Calculated properties

P-3m1 ZrS2(0001)/R-3 MgPSe3(0001) heterojunction | r²SCAN+rVV10 with HSE06 band edges | barrier height for holes going from ZrS2 to MgPSe3: -0.164 eV | barrier height for electrons going from MgPSe3 to ZrS2: -1.50 eV
Cmce Bi2TeO6(010)/Cmcm Ta3N5(110) heterojunction | r²SCAN+rVV10 with HSE06 band edges | barrier height for holes going from Bi2TeO6 to Ta3N5: -1.43 eV | barrier height for electrons going from Ta3N5 to Bi2TeO6: -0.694 eV
F-43m BAs(110)/Aea2 Si2CN4(100) heterojunction | r²SCAN+rVV10 with HSE06 band edges | barrier height for holes going from BAs to Si2CN4: 2.48 eV | barrier height for electrons going from Si2CN4 to BAs: -1.53 eV
I4/mmm Ba2ZrO4(001)/F-43m InP(100) heterojunction | r²SCAN+rVV10 with HSE06 band edges | barrier height for holes going from Ba2ZrO4 to InP: -1.81 eV | barrier height for electrons going from InP to Ba2ZrO4: 1.42 eV